Computed values

According to r2SCAN, Ca2Pt4Ga3Si (P-4m2) has a calculated band gap with SOC of 0.00 eV.